r²SCAN+rVV10 gives Tl5OCl2F in Cmc21 an energy above the convex hull of 64 meV/atom, a crystal binding energy relative to isolated atoms of 3.14 eV atom⁻¹, a mass density of 8.09 g cm⁻³ and a spin-orbit-corrected formation energy per atom of -1.041 eV atom⁻¹.